Computed values

With GGA-PBEsol, we obtain for In₃GaP₃As [Pm] (pressurized to 4 GPa) an average volume per atom of 23.4 Å^3/atom.

With HSE06 hybrid DFT, we obtain for RuGa₂Al₆ [P6̄2m] an average volume per atom of 16.0 Å^3/atom.